Computed values

formula, system, theory, remark, result
interstitial O in a TiN(001)/m-HfO₂(010)/TiN(001) stack, "located in the electrode at a distance of 2.3 Å from interface #1, areal concentration 9.4×10¹³ cm⁻²", r2SCAN, one site in one model; the defect moves or rebonds away from this site; not checked against measurements, "defect formation energy for electrons exchanged with the electrode Fermi level, with respect to O₂ molecules 0.09 eV"
Al on Ru's site in a stack of amorphous Al2O3 between Ru(0001) electrodes, "topmost electrode plane facing the oxide at interface 1, 1 O + 9 Ru ligands, Ns = 10.5×10¹³ cm⁻²", LAK, one site in one model; not checked against measurements, "defect formation energy, Fermi level at that of the electrode, fcc Al and hcp Ru references -1.78 eV"
Si_Hf substitutional defect in the TaN(001)/m-HfO₂(001)/TaN(001) heterostructure, "2.5 Å from the terminating plane of the electrode at interface 1, local bonding 1 N + 6 O, density per area 7.5×10¹³ cm⁻²", r2SCAN, one site in one model; includes a wider rearrangement of the stack; not checked against measurements, "E^f (electrode Fermi level, μ_Si from Si, μ_Hf from hcp Hf) 3.62 eV"
an N vacancy in a stack of amorphous Ta2O5 between TiN(001) electrodes, "in the electrode's outer plane at interface 1, at a site bonded to 1 Ta + 5 Ti, 8.6×10¹³ per cm²", HSE06, one site in one model; not checked against measurements, "defect formation energy for electrons exchanged with the electrode Fermi level, with respect to N₂ molecules 3.16 eV"
interstitial O in a TiN(001)/m-ZrO₂(010)/TiN(001) stack, "2.1 Å from the terminating plane of the electrode at interface 2, density per area 9.2×10¹³ cm⁻²", PBEsol, one site in one model; the defect moves or rebonds away from this site; includes a wider rearrangement of the stack; not checked against measurements, "defect formation energy for electrons exchanged with the electrode Fermi level, with respect to O₂ molecules -5.23 eV"
La_Zr defect in an MIM stack of orthorhombic Hf₀.₅Zr₀.₅O₂ between TiN(111) electrodes with an excess of 5.6 O/nm², "site 2.9 Å from the electrode's outer plane (interface 2), 6 O neighbours, 6.3×10¹³ /cm²", HSE06, one site in one model; run without spin; a hybrid's energy for a metal is a doubtful reference; not checked against measurements, "ΔE_form (Fermi level of the electrode, dhcp La and hcp Zr reference phases) -0.51 eV"
O_i in the Mo(110)/a-SiO₂/Mo(110) stack with 1.8 excess O per nm², "1.2 Å from the terminating plane of the electrode at interface 1, density per area 8.9×10¹³ cm⁻²", HSE06, one site in one model; not checked against measurements, "defect formation energy for electrons exchanged with the electrode Fermi level, with respect to O₂ molecules -3.96 eV"
substitutional Al on the W site in the W(110)/amorphous HfO₂/W(110) stack with 6.2 extra O atoms per nm², "topmost electrode plane facing the oxide at interface 1, 2 O + 6 W ligands, Ns = 8.8×10¹³ cm⁻²", PBEsol, one site in one model; includes a wider rearrangement of the stack; not checked against measurements, formation energy at the electrode's Fermi level (against fcc Al and bcc W) -0.98 eV
an O vacancy in a stack of amorphous HfO2 between Ti3AlC(001) electrodes, "2.1 Å from the electrode's outer plane at interface 2, at a site bonded to 2 Hf + 1 Ti, 7.2×10¹³ per cm²", LAK, one site in one model; not checked against measurements, "defect formation energy for electrons exchanged with the electrode Fermi level, with respect to O₂ molecules 5.77 eV; energy to transfer this site's O into an inner interstitial site of the electrode (negative if energetically favourable) 1.71 eV; reaction energy for O scavenging from this site by an existing C vacancy in the electrode (negative = exothermic) 0.32 eV; E(O moved to nearer interface) − E(O at this site) 0.32 eV"
F on O's site in a stack of amorphous HfO2 and amorphous SiO2 between TiN(001) electrodes with 1.7 more O per nm², "2.1 Å from the electrode's outer plane at interface 2 (with the amorphous SiO2), at a site bonded to 1 Si + 1 Ti, 8.6×10¹³ per cm²", r2SCAN, one site in one model; not checked against measurements, "formation energy at the Fermi energy of the electrode, using F₂ and O₂ molecules as chemical potential references -0.16 eV"
C_O in the Ru(0001)/a-SiO₂/Ru(0001) stack with 1.1 excess O per nm², "1.1 Å from the terminating plane of the electrode at interface 1, local bonding 1 Ru + 1 Si, density per area 10.5×10¹³ cm⁻²", PBEsol, one site in one model; the defect moves or rebonds away from this site; not checked against measurements, "formation energy at the electrode Fermi level, referenced to graphite and molecular O₂ 3.26 eV"
"O_i defect in an MIM stack, W(110)/a-Al₂O₃/W(110)", "located in the electrode at a distance of 3.5 Å from interface #1, areal concentration 8.8×10¹³ cm⁻²", r2SCAN, one site in one model; not checked against measurements, "defect formation energy for electrons exchanged with the electrode Fermi level, with respect to O₂ molecules 0.31 eV"
Al_Hf substitutional defect in the TaC(001)/m-HfO₂(001)/TaC(001) heterostructure, "2.2 Å from the terminating plane of the electrode at interface 1, local bonding 1 C + 5 O, density per area 7.5×10¹³ cm⁻²", HSE06, one site in one model; a hybrid's energy for a metal is a doubtful reference; not checked against measurements, "defect formation energy, Fermi level at that of the electrode, fcc Al and hcp Hf references 1.39 eV"
Si on Ru's site in a stack of amorphous HfO2 between Ru(0001) electrodes, "in the electrode's outer plane at interface 1, at a site bonded to 1 Hf + 9 Ru, 10.5×10¹³ per cm²", LAK, one site in one model; not checked against measurements, "E^f (electrode Fermi level, μ_Si from Si, μ_Ru from hcp Ru) -1.43 eV"
Mo vacancy in a stack of amorphous Al2O3 between Mo(110) electrodes, "at a depth of 4.4 Å into the electrode from interface 1, bonded to 14 Mo, 8.9×10¹³ cm⁻²", PBEsol, one site in one model; not checked against measurements, formation energy at the electrode's Fermi level (against bcc Mo) 3.19 eV
vacant O site in a stack of non-crystalline SiO₂ between TiN(001) contacts with 1.7×10¹⁴ more O atoms per cm², "2-fold Si-coordinated site in a-SiO₂, 8.5 Å from the electrode's outermost plane at interface 1, 8.6×10¹³ cm⁻²", HSE06, one site in one model; not checked against measurements, "defect formation energy for electrons exchanged with the electrode Fermi level, with respect to O₂ molecules 5.35 eV; energy of O uptake by the electrode from this site onto an interior N site, the N relocating towards or into the interface (negative when downhill) 3.78 eV; reaction energy for O scavenging from this site by an existing N vacancy in the electrode (negative = exothermic) 1.21 eV; E(O moved to nearer interface) − E(O at this site) 1.46 eV"
W on Si's site in a stack of amorphous SiO2 between W(110) electrodes with 1.8 more O per nm², "site 2.2 Å from the electrode's outer plane (interface 1), 4 O neighbours, 8.8×10¹³ /cm²", HSE06, one site in one model; the defect moves or rebonds away from this site; includes another atom's leaving its site; includes a wider rearrangement of the stack; a hybrid's energy for a metal is a doubtful reference; not checked against measurements, formation energy at the electrode's Fermi level (against bcc W and Si) 2.96 eV
"La substituting for Al in a stack of amorphous Al₂O₃ sandwiched between TiN(001) electrodes, with 5.2 nm⁻² of excess O", "3.6 Å from the electrode's outer plane at interface 1, in the amorphous Al2O3, at a site bonded to 1 N + 5 O, 8.6×10¹³ per cm²", LAK, one site in one model; the defect moves or rebonds away from this site; includes a wider rearrangement of the stack; not checked against measurements, formation energy at the electrode's Fermi level (against double hcp La and fcc Al) -2.64 eV
La on Zr's site in a stack of orthorhombic Hf0.5Zr0.5O2 between W(001) electrodes with 6.0 more O per nm², "2.7 Å from the electrode's outer plane at interface 1, at a site bonded to 7 O, 7.5×10¹³ per cm²", PBEsol, one site in one model; includes a wider rearrangement of the stack; not checked against measurements, "ΔE_form (Fermi level of the electrode, dhcp La and hcp Zr reference phases) -0.98 eV"
"interstitial nitrogen in an a-Al₂O₃ stack contacted on both sides by TaN(001) electrodes, with an O excess of 4.8 nm⁻²", at an areal concentration of 8.0 × 10¹³ cm⁻² in the electrode's outer atomic plane at interface 1, HSE06, one site in one model; not checked against measurements, "defect formation energy for electrons exchanged with the electrode Fermi level, with respect to N₂ molecules 1.23 eV"